Crystal  Symmetry  System  Method  Result
dialuminum trisulfide  No. 109  -  DFT (PBEsol)  elastic Debye temperature 344.6 K
Li₄CdN₂  No. 12  ε_biax = +1.2% in the (0001) plane  r2SCAN meta-GGA  longest distance from Li to its first shell of neighbours 2.498 Å; strain normal to the (0001) plane -0.327 %